Computed values

Formula, Space group, Case, Method, Electron effective mass m* [m0]
InAlO3, R-3c, -, optB86b-vdW, 0.29
GeHfO3, I4/m, at 0.5 GPa, DFT-PBE, 0.47